Computed values

r2SCAN+rVV10 gives Ba2PbSrO4 (P4/mmm) (remark: doubtful: the cell and its end members may not have kept one structure) an energy of mixing from Ba3SrO4 and Pb3SrO4 in the Pm-3m structure of -8.106 meV/atom.